Calculated properties

With r²SCAN, we obtain for In2Ga3P4As (No. 8) (+2% uniaxial strain parallel to [100]) a calculated minimum direct band gap of 1.092 eV.